Simulation summary

When iodine trapped by the titanium vacancy in Ti2N (dititanium nitride) (P42/mnm) (I coordinated by 8 Ti and 2 N, host N displaced from the lattice sites) is calculated with r2SCAN, the Bader charge on I is -0.99 e and the Bader atomic volume of iodine is 26.3 Å³.